Simulation summary

| compound | symmetry | system | theory | remark | electron effective mass [m₀] |
|---|---|---|---|---|---|
| Sr2AuBiO6 | C2/m | - | r²SCAN | doubtful | 0.69 |
| monoclinic KSbBr₄ | C2/m, No. 12 | - | LDA | doubtful | 0.67 |
| Ag2PtI3Br | Amm2 | - | SCAN | - | 0.36 |
| monoclinic Pb₂Sn₆Se₇S | Cm, No. 8 | - | r2SCAN+rVV10 | - | 0.20 |
| hexagonal LiAgC₂ | P6̄m2, No. 187 | under biaxial strain of -1.5% in the (0001) plane | MN15-L | - | 0.34 |
| rhombohedral CaLa₂PbO₆ | R3̄, No. 148 | - | N12 | - | 0.77 |
| C4H10N2O4 | Pccn | - | rVV10 | - | 3.31 |
| triclinic C₂₀H₁₆ | P1̄, No. 2 | at 3 GPa | TPSS | - | 3.61 |
| triclinic C₈H₂₆Al₂N₄ | P1̄, No. 2 | at 1.5 GPa | LDA | - | 1.06 |
| orthorhombic PbSnS₂ | Amm2, No. 38 | under biaxial strain of +2% in the (001) plane | optB88-vdW | doubtful: the k-points may have missed a band edge, or a crossing of bands | 0.22 |
| monoclinic Sr₆TeS₄Se | C2/m, No. 12 | at 1.5 GPa | SCAN+rVV10 | doubtful | 0.40 |
| triclinic Ba₄SnGe₃O₁₂ | P1, No. 1 | under biaxial strain of +2% in the (001) plane, other dimensions fixed | r²SCAN | - | 0.54 |